At the r2SCAN+D3(BJ) level, C8H4Cl2O2 [C2/c, #15] shows a mean distance from the Cl site to its first shell of neighbours of 1.713 Å.